First-principles data

Within rev-vdW-DF2, the band of the symmetric Si-C stretch of CH3 bonded to Si (mixed with the rock of CH3 bonded to Si; motion of the slab's own bonds; one mode per cell) on amorphous SiO2 with 4.1 Si-CH3 per nm² (1.5 nm² cell) (remark: one small patch, and a learned potential made the glass) is found to have an average length of the bonds undergoing the stretching vibration of 1.855 Å.
The band of the Hf-Cl stretch of Cl bonded to Hf (the higher in wavenumber of 2 such; one mode per cell) at the reacting site after the step HfCl4 → HfCl3* + Cl* on clean Si(100)-p(2×2) with buckled dimers (simulation cell of 1.2 nm²) was studied in DFT-PBEsol (remark: the product may have lower forms), where its average length of the bonds undergoing the stretching vibration equals 2.293 Å.
The band of the antisymmetric N-H stretch of NH2 bonded to Si (one mode per cell) at the reacting site before the step N-MoF5* + N2H4 → N-MoF4(NHNH2)* + HF (earlier: MoF6 binds at N-H and loses F as HF; one surface proton had also moved) on β-Si3N4(0001) with 6.0 NH2 and 6.0 NH per nm² (1.5 nm² cell) was studied in DFT-PBEsol, where its average length of the bonds undergoing the stretching vibration equals 1.022 Å.